Compound  System  Functional  Remark  Result
Ge0.9Zr0.1O2 on a ML WSe2 substrate  -  r²SCAN  a learned potential made the glass; this method failed its lab check  density ρ of the insulating film 3.614 g/cc; electronic dielectric constant of the gate insulator 2.650
C2/m Ga2O3(100) on I-42d CdSnP2(100)  -  r2SCAN+rVV10  -  work of separation 0.26 J/m^2; shortest interatomic distance across the interface 2.67 angstrom; interface dipole (ID) 0.69 eV
β-Ga2O3/β-Al0.25Ga1.75O3 heterostructure, coherently strained to (−201)-oriented β-Al1.5In0.5O3  -  a dielectric-dependent hybrid + spin-orbit coupling  -  ΔEc (β-Al0.25Ga1.75O3 relative to β-Ga2O3) 0.170 eV; calculated band gap of β-Ga2O3 5.026 eV; calculated band gap of β-Al0.25Ga1.75O3 5.207 eV
PtTeS/WTeS bilayer  -  r2SCAN+rVV10 with HSE06 band edges  this method failed a lab check: barrier for holes  ΔEv (WTeS relative to PtTeS) 0.348 eV
interface between LaZn5 and AlSb (001)  -  r2SCAN with HSE06 band edges  this method failed its lab check  electron barrier height 0.56 eV; hole barrier height 1.02 eV
Ga substituting for Si at the SiO2/4H-SiC(0001) interface  1.74×10¹⁴ per cm²  HSE  energies inside the insulator are largely the cost of charging the slab; an idealized interface; this method failed its lab check  substitutional site energy on the Si site in the interior of 4H-SiC, relative to the main interface site 0.25 eV; relative energy of the substitutional impurity on the Si site in the third atomic layer of 4H-SiC, referenced to the main interface site 0.00 eV
InP/Zn0.25Mg0.75Se heterostructure, coherently strained to (110)-oriented InP  -  HSE06 + spin-orbit coupling  -  ΔEv (InP relative to Zn0.25Mg0.75Se) 1.156 eV; calculated band gap of InP 1.384 eV; calculated band gap of Zn0.25Mg0.75Se 3.093 eV
Al (001)/LaOCl (001) interface  -  r2SCAN+rVV10 with HSE06 band edges  -  electron barrier height 1.80 eV
interface between ScSn2 and Si (001)  -  r²SCAN  -  interfacial energy γ 0.64 J/m^2
largely disordered HfIr on Al2O3, with 2 interfacial O atoms per nm²  -  r²SCAN  a learned potential made the glass; this method failed its lab check  effective gate work function φm,eff 4.172 eV
Ni3Zr on amorphous ZrO2  -  r²SCAN  a learned potential made the glass; this method failed a lab check: effective work function on HfO₂  effective gate work function φm,eff 3.995 eV
Bi in place of N at the interface of Al0.25Ga0.75N on GaN(0001)  2.85×10¹⁴ per cm²  r²SCAN  -  energy difference ΔE (N site in the bulk-like region of GaN minus main interfacial site) 0.02 eV; E(N site, 6th atomic layer of GaN) − E(main interface site) 0.02 eV; impurity energy on the N sublattice in the fourth atomic plane of GaN, referenced to the principal interfacial site 0.00 eV; energy at the N site in the second atomic layer of GaN relative to the main interface site 0.02 eV; impurity energy on the N sublattice in the first atomic plane of Al0.25Ga0.75N, referenced to the principal interfacial site 0.17 eV; energy difference ΔE (N site in the bulk-like region of Al0.25Ga0.75N minus main interfacial site) 0.45 eV
rhombohedral LaAlO3 (10-14) with a Nb5Te4 (110) overlayer  -  r2SCAN+rVV10  this method failed a lab check: work of separation  work of separation 0.63 J/m^2
amorphous Y0.8Sc0.2O0.91N0.39 on 4H-SiC  -  dielectric-dependent PBE0  a learned potential made the glass  calculated forbidden gap width of the dielectric 3.571 eV
cubic ZrO2 (110) contacted by Ti2O (0001)  -  r2SCAN+rVV10 with HSE06 band edges  this method failed a lab check: a barrier's change between two metals on one substrate  electron barrier height 0.58 eV; hole barrier height 4.41 eV
fcc Co (100) with a β-W (100) overlayer  -  r2SCAN+rVV10  -  work of separation 5.65 J/m^2; shortest interatomic distance across the interface 2.42 angstrom; contact potential difference Φ(W) − Φ(Co) 0.76 eV